First-principles data

formula, space group, system, method, result
ScAcTeO6, #149, "neutral Li interstitial (Li_i), 27-atom cell, from the pure elements", DFT (r2SCAN), formation energy -0.54 eV
V3Mo4, R-3, "neutral V vacancy, 28-atom cell", DFT (r2SCAN), mean outward shift of the defect site's first shell of neighbours -0.048 Å; largest shift of a host atom 0.063 Å